Formula; Space group; Case; experimental value; Method; Remark; CBM depth below vacuum [eV]
(001)-oriented monoclinic Sn₂Be₂As₃P surface; C2; As-terminated, with Sn beneath, from the bulk band edges; -; HSE; -; 3.49
(110)-oriented tetragonal Cu₂LuO₄ surface; I4₁/a; O-terminated, with 2 Cu beneath, from the bulk band edges; -; r²SCAN; -; 5.44
Sr2Fe2OSe2F2; I4/mmm; (101) surface, ending in Sr over F, from the bulk band edges; -; r²SCAN; -; 1.94
SnGeF6; Fm-3m; (100) surface, ending in F over SnGeF4, from the bulk band edges; -; HSE; -; 3.61
(100)-oriented skutterudite Ru₄CeP₁₂ surface; -; CeP₄-terminated, with 4 P beneath, from the bulk band edges; -; HSE; -; 4.50
IrSiSe; P21/c; (010) surface, ending in Si over Se, from the bulk band edges; -; r²SCAN; -; 4.63
(001)-oriented tetragonal CaSr₄O₅ surface; I4/m; CaSr4O5-terminated, with CaSr4O5 beneath, from the bulk band edges; -; r²SCAN; -; 0.15
(0001)-oriented rhombohedral HfPdF₆ surface; R3̄; terminated by a half-occupied layer of Pd, with 3 F beneath, from the bulk band edges; -; r²SCAN; -; 5.70
(103̄)-oriented monoclinic VS₃ surface; P2₁/m; terminated by S (out of VS), with S, S, V (out of VS) and VS beneath, from the bulk band edges; -; r2SCAN+rVV10; -; 4.63
(110)-oriented chalcopyrite-type zinc tin antimonide surface; -; Sb-terminated, with ZnSn beneath, from the bulk band edges; -; r2SCAN+rVV10; -; 4.40
(0001)-oriented trigonal Mg₂BaP₂ surface; P3̄m1; terminated by a half-occupied layer of Ba, with P beneath, from the bulk band edges; -; r2SCAN+rVV10; The ionisation energy lies outside the usual range, so it may be wrong; 0.17
wurtzite GaSb; P63mc; (21-30) surface, ending in GaSb over GaSb, from the bulk band edges; GaSb (zincblende, F-43m): electron affinity 4.03 eV (298 K); HSE; -; 3.88
orthorhombic TlF (thallium monofluoride); Pbcm; (001) facet, TlF-terminated, with TlF beneath, from the bulk band edges; -; HSE; -; 2.64
Cu2InAlSeS3; P1; (100) surface, ending in Cu over S, from the bulk band edges; -; HSE; -; 4.15
(001)-oriented monoclinic BiAsN surface; Cm; Bi-terminated, with As beneath, from the bulk band edges; -; HSE; -; 3.42
Cs2Ge2Se5; C2/c; (100) surface, ending in Se over Se and Cs, from the bulk band edges; -; HSE; -; 2.88
Na2UTe2O10; C2/m; (001) surface, ending in O over Te, from the bulk band edges; -; r²SCAN; -; 4.26
(112̄0)-oriented rhombohedral In₄CdP₄Se surface; R3m; In4CdP4Se-terminated, with In4CdP4Se beneath, from the bulk band edges; -; HSE; -; 4.35
(010)-oriented orthorhombic SnAu₂SrS₄ surface; I222; AuS₂-terminated, with SrSn beneath, from the bulk band edges; -; r2SCAN+rVV10; -; 4.22
RbW3Cl9; P-3; (0001) surface, ending in Rb over 6 Cl, from the bulk band edges; -; r2SCAN+U; -; 4.29
BaRe2O8·H2O; P-1; (010) surface, ending in half a plane of O2H4 over O, from the bulk band edges; -; r²SCAN; -; 3.69
(110)-oriented orthorhombic lanthanum indium oxide surface; Pnma; terminated by O (out of LaO), with a half-occupied layer of O, La (out of LaO) and O beneath, from the bulk band edges; -; r²SCAN; -; 2.71
(101)-oriented orthorhombic VZnO₃ surface; Cmcm; VZnO3-terminated, with VZnO3 beneath, from the bulk band edges; -; r2SCAN+U; -; 3.17
(213̄0)-oriented stillwellite-type strontium borophosphate surface; -; terminated by O (out of BO₂), with O (out of BO₃), SrPO₂ (out of Sr₂BP₂O₂), O, SrP (out of SrPO), BO (out of BO₂), O, 2 O (out of 3 O), O, BO₃, SrBPO₂ (out of Sr₂BP₂O₂), O, SrP (out of SrPO) and BO₂ beneath, from the bulk band edges; -; HSE; -; 0.84
bonshtedtite (sodium iron carbonate phosphate); -; (010) facet, terminated by a half-occupied layer of Na, with O beneath, from the bulk band edges; -; r2SCAN+U; -; 0.17
monoclinic Zn(BF₄)₂ (zinc fluoborate); C2/c; (100) facet, F-terminated, with F and BF beneath, from the bulk band edges; -; r2SCAN+rVV10; -; 3.29
(110)-oriented orthorhombic Al₂Te₂Se surface; Imm2; Te-terminated, with Al beneath, from the bulk band edges; -; HSE; -; 3.57
hexagonal CsMgBr₃ (caesium magnesium bromide); P6₃/mmc; (112̄0) facet, Br-terminated, with CsMgBr beneath, from the bulk band edges; -; r2SCAN+rVV10; -; 1.96
monoclinic Ag₂VO₂(PO₄) (SVPO); C2/m; (100) facet, O-terminated, with O beneath, from the bulk band edges; -; r²SCAN; -; 5.37
triclinic CaMnP₂O₇ (calcium manganese diphosphate); P1̄; (110) facet, terminated by 2 O, with Mn beneath, from the bulk band edges; -; HSE; -; 1.88
cubic Cs₂B₁₂H₁₂ (caesium dodecaborate); Fm3̄; (111) facet, terminated by 3 H, with Cs beneath, from the bulk band edges; -; HSE; -; 0.81
(001)-oriented Magnéli phase Ti₈O₁₅ surface; -; O-terminated, with Ti₂O beneath, from the bulk band edges; -; HSE; -; 3.43